Calculated properties

With HSE06 on r2SCAN+rVV10 geometries, we obtain for 1L AgLaP2S6 (CuInP2S6 prototype) (uniform polarization switching, lattice not relaxed along the path) (remark: not checked against measurements; not at this method's own saddle) an Eb for polarization reversal of 155.84 meV per 10-atom cell.

Calculations on 1L CuBiP2S6 (CuInP2S6 prototype) (uniform polarization switching, lattice not relaxed along the path) with DFT-PBEsol (remark: not checked against measurements) yield an Eb for polarization reversal of 162.61 meV per 10-atom cell.